DFT results

Σ43 (335)[1-10] symmetric tilt grain boundary in fcc Cu, laterally clamped tension normal to the boundary at 0 K, bicrystal with 44 sites, least width 2.5 Å, boundary spacing 12 Å, 450 eV energy cutoff, clean bicrystal length as gauge length, tension counted positive by RPBE (remark: the cell's two boundaries interact; not fully relaxed) => normal stress (at 17.25% strain) 9.6 GPa, normal stress (at 18% strain) 9.0 GPa